Calculated properties

Calculations on Rh3Co7 (space group P3m1) (-1% biaxial strain in the (0001) plane) with PET-OMat-S (machine-learned potential) yield an energy relative to the unstrained cell of 3.113 meV/atom and a mean in-plane stress, positive in tension of -4.350 GPa.
With LDA, we obtain for orthorhombic Cs2ZnS2 (space group Ibam, orthorhombic) (under biaxial strain of +3% in the (001) plane) an energy relative to the unstrained cell of 7.586 meV/atom and a mean in-plane stress, positive in tension of 1.354 GPa.
With SevenNet-l3i5 (machine-learned potential), we obtain for rhombohedral Cr4S3Se3 (space group R3, rhombohedral) (uniaxially strained by +0.8% along [0001]) an energy relative to the unstrained cell of 0.183 meV/atom and a uniaxial stress, positive in tension of 0.396 GPa.
With PBE, we obtain for hexagonal zinc(II) selenide (uniaxial ε_[0001] = +1.6%, ε_⊥ = 0) an energy relative to the unstrained cell of 1.893 meV/atom and a uniaxial stress, positive in tension of 1.727 GPa.
With PET-OMat-S (machine-learned potential), we obtain for tetragonal HfZr3O8 (space group I-42m, tetragonal) (under biaxial strain of +1.5% in the (110) plane) an energy relative to the unstrained cell of 3.627 meV/atom and a mean in-plane stress, positive in tension of 3.011 GPa.
With PBE, we obtain for HfO2 (space group Pca21) (+2% biaxial strain in the (001) plane) (remark: doubtful) an energy relative to the unstrained cell of 10.65 meV/atom.
With SevenNet-l3i5 (machine-learned potential), we obtain for monoclinic PbCd3Se2Te2 (space group Pm, monoclinic) (under biaxial strain of -2.4% in the (010) plane) an energy relative to the unstrained cell of 5.672 meV/atom and a mean in-plane stress, positive in tension of -0.999 GPa.
Calculations on B1 zinc(II) oxide (under biaxial strain of -0.5% in the (001) plane) with PBEsol yield an energy relative to the unstrained cell of 0.406 meV/atom and a mean in-plane stress, positive in tension of -1.193 GPa.
With MACE-MPA-0 (machine-learned potential), we obtain for monoclinic Nb3V3S8 (space group Pm, monoclinic) (under biaxial strain of +1.2% in the (100) plane) an energy relative to the unstrained cell of 2.475 meV/atom and a mean in-plane stress, positive in tension of 1.765 GPa.
With vdW-DF, we obtain for HfSSe (space group P3m1) (+1.5% biaxial strain in the (0001) plane) an energy relative to the unstrained cell of 4.822 meV/atom and a mean in-plane stress, positive in tension of 2.008 GPa.
With PBEsol+D3(BJ), we obtain for wurtzite beryllia (uniaxially strained by -0.8% along [0001]) an energy relative to the unstrained cell of 0.682 meV/atom and a uniaxial stress, positive in tension of -3.795 GPa.
With PET-MAD-S 1.6 (machine-learned potential), we obtain for a sheet of WMoO6 (+0.8% biaxial strain in its plane) an energy relative to the unstrained cell of 1.954 meV/atom and a mean in-plane stress, positive in tension of 2.226 N/m.
With r2SCAN, we obtain for triclinic Ba4Hf3ZrS12 (space group P-1, triclinic) (uniaxially strained by -1% along [001]) an energy relative to the unstrained cell of 0.967 meV/atom and a uniaxial stress, positive in tension of -1.216 GPa.
With PBE, we obtain for tetragonal PbCdGeS4 (space group I-4, tetragonal) ((001) plane strained biaxially by +2.4%, remaining dimensions unchanged) an energy relative to the unstrained cell of 6.176 meV/atom and a mean in-plane stress, positive in tension of 1.353 GPa.
With r2SCAN, we obtain for cubic strontium titanium oxide (space group Pm-3m, cubic) (uniaxially strained by -3% along [111]) an energy relative to the unstrained cell of 10.85 meV/atom and a uniaxial stress, positive in tension of -9.506 GPa.
With PET-OMAD-S (machine-learned potential), we obtain for Cd3Hg3S5Se (space group P3m1) (-3% biaxial strain in the (0001) plane) an energy relative to the unstrained cell of 13.08 meV/atom and a mean in-plane stress, positive in tension of -2.736 GPa.